First-principles data

When a neutral As vacancy (next to 4 Ga) in Ga7AlAs2Sb6 (Cm) (32-atom cell, from the pure elements) is calculated with hybrid DFT (HSE06) (remark: doubtful: it includes the strain energy of another functional's geometry), the ΔE_f is 3.33 eV.
We ran DFT (r2SCAN) on the (010) facet of monoclinic RbCo3O6 (C2/m) (4.2 Å film) and found that its γ_surf is 1.12 J/m².
When the (001) facet of orthorhombic TaCo2B4 (Immm) (12.4 Å film) is calculated with DFT (r2SCAN), the average DOS within approximately ±0.2 eV of the Fermi level is 0.448 states/eV per atom.
When Pb substituting for In in Ba2In2O5 (C2/m) (1 in 8) is calculated with DFT (LDA) (remark: doubtful: the moment doesn't fit the electron count, so bands are partly filled on this k-mesh), the total spin magnetic moment of the cell is 0.853 μB and the largest single-site spin moment (m_max) is 0.159 μB.
When B_C (next to 3 Si and 1 Ti) in trigonal NbTi2Si2C5 (P3m1) (1 in 15) is calculated with hybrid DFT (HSE06), the average DOS within approximately ±0.4 eV of the Fermi level is 0.216 states/eV per atom.
When the (100) facet of orthorhombic Ti2Mo3Si3 (Ibam) (9.6 Å film) is calculated with hybrid DFT (HSE06), the theoretical band-gap energy is 0.00 eV.
We ran DFT (PBEsol) on V_Pt^{×} (site 1 of 4) in tetragonal Ca2ScPt7P3 (I-4m2) (26-atom cell) and found that its average DOS within approximately ±0.4 eV of the Fermi level is 0.348 states/eV per atom.
When Ge substituting for Sn (site 1 of 2) in MoReSn2S8 (P1) (1 in 6) is calculated with PET-MAD-S 1.6 (machine-learned potential) (remark: doubtful: it includes the strain energy of another functional's geometry), the energy of substitution is 0.42 eV.